Computed values

Hf$_3$MoSe$_6$ (R$\bar{3}$, no. 148) / TM / computed band gap 0.0 eV
Sr$_2$Pd$_4$As$_3$ (I$\bar{4}$m2, no. 119), P = 6 GPa / SevenNet-l3i5 (machine-learned potential) / cell volume per atom 20 Å3/atom
ordered Ge$_{0.5}$Sn$_{0.5}$O$_2$ (C2, no. 5), P = 5 GPa / r²SCAN / density 5.114 g/cm³ / mean distance to the closest neighbouring atom 1.792 Å / minimum first-shell coordination distance d$_{min}$ of O 1.708 Å / maximum first-shell O–neighbour separation r$_{max}$ 2.073 Å / (V − V$_0$)/V$_0$ -27.12 %
Pt$_2$Sn$_3$ (P2$_1$/m, no. 11) / HSE06 / computed band gap 0.0 eV
Ruddlesden–Popper Li$_2$SrNb$_2$O$_7$ (I4/mmm, no. 139), +1% (001) biaxial strain / optB86b-vdW / computed E$_g$ (direct) 2.044 eV
CdZn4Se4Te (R3m), +2% biaxial strain in the (0001) plane / HSE06 / cell volume per atom 26 Å3/atom
ordered Cs$_2$Rb$_{0.5}$K$_{0.5}$Bi (P$\bar{6}$m2, no. 187) / HSE06 / unit cell dimension a 6.456 Å / unit-cell edge length c 12.19 Å / density 4.054 g/cm³ / mean distance to the closest neighbouring atom 3.885 Å
ordered Ba$_{0.25}$Ca$_{0.75}$GeO$_3$ (Pm, no. 6), -2.4% (100) biaxial strain / PET-OMat-S (machine-learned potential) / cell volume per atom 11 Å3/atom
Pt$_7$In$_3$ (C2/m, no. 12), -1.6% axial strain in the [010] direction / r²SCAN / unit cell dimension a 14.70 Å / lattice parameter b 4.016 Å / unit-cell edge length c 5.752 Å / density 17.20 g/cm³ / mean distance to the closest neighbouring atom 2.792 Å / minimum first-shell coordination distance d$_{min}$ of In 2.770 Å
ordered In$_{0.375}$Ga$_{0.625}$P$_{0.75}$As$_{0.25}$ (R3m, no. 160) / PET-OMAD-S (machine-learned potential) / shear modulus (VRH average) 34.60 GPa / E$_{VRH}$ 88.74 GPa / elastic stiffness constant C$_{11}$ 118.5 GPa / elastic stiffness constant C$_{12}$ 43.97 GPa / elastic stiffness constant C$_{13}$ 38.01 GPa / elastic stiffness constant C$_{33}$ 135.8 GPa
MoGa (R$\bar{3}$m, no. 166) / r²SCAN-L / cell volume per atom 16 Å3/atom
Te$_2$PtS$_6$ (C2/m, no. 12), +1.5% axial strain in the [010] direction / PET-MAD-S 1.6+D3(BJ) (machine-learned potential) / cell volume per atom 23 Å3/atom
MnAu$_2$Ag$_6$ (P$\bar{1}$, no. 2), -1% axial strain in the [100] direction / HSE06 / density of states N(E) averaged over approximately E$_F$ ± 0.2 eV 0.253 states/eV per atom / spin polarisation near the Fermi level -7.00 % / largest on-site spin moment 4.545 Bohr magnetons
TaNbCo$_3$Al$_3$ (P4mm, no. 99), +2% biaxial strain in (001), no Poisson relaxation / PBEsol / density of states N(E) averaged over approximately E$_F$ ± 0.2 eV 0.870 states/eV per atom / E(ε) − E(0) 11.91 meV atom⁻¹ / half-trace of the in-plane stress tensor (compression negative) 6.967 GPa
TiRhAuSn (F-43m), on the lattice of TiRhCuSn / HISS / density of states N(E) averaged over approximately E$_F$ ± 0.2 eV 0.427 states/eV per atom / mean Fermi velocity ⟨v$_F$⟩ 4.948 10⁵ m/s
Ba2Bi2S7 (Imma) / MACE-MPA-0 (machine-learned potential) (remark: without LO-TO splitting) / highest phonon wavenumber at q = 0 (without LO–TO splitting) 309 1/cm
C18H14O2S2 (P-1), at 1 GPa / rVV10 (remark: without LO-TO splitting) / highest phonon wavenumber at q = 0 (without LO–TO splitting) 3135 1/cm
RaMoF$_6$ (R$\bar{3}$m, no. 166), +1% (11$\bar{2}$0) biaxial strain / r²SCAN / largest on-site spin moment 1.706 Bohr magnetons / half-trace of the in-plane stress tensor (compression negative) 0.740 GPa
C$_{10}$H$_6$As$_4$O$_4$ (Fmmm, no. 69), -2.4% (001) biaxial strain / rev-vdW-DF2 / density of states N(E) averaged over approximately E$_F$ ± 0.4 eV 0.065 states/eV per atom
RuCoPbO$_6$ (P312, no. 149) / r²SCAN-L / total magnetic moment per atom 0.1 μB/atom
ordered Mg$_{0.4}$Cd$_{0.4}$Zn$_{0.2}$Te (Imm2, no. 44) / PBEsol / optical constant k at λ = 193 nm 2.364
HfV6Mn2 (C2/m) / r²SCAN+rVV10 / cell volume per atom 13 Å3/atom
Ti$_5$Ni$_3$Pd$_3$Al (Imm2, no. 44), P = 12 GPa / MS-PBEl / density of states N(E) averaged over approximately E$_F$ ± 0.4 eV 0.985 states/eV per atom
ordered PbS$_{0.4}$Se$_{0.2}$Te$_{0.4}$ (I4mm, no. 107), P = 1 GPa / r²SCAN / directionally averaged hole effective mass (harmonic mean) 0.232 m_e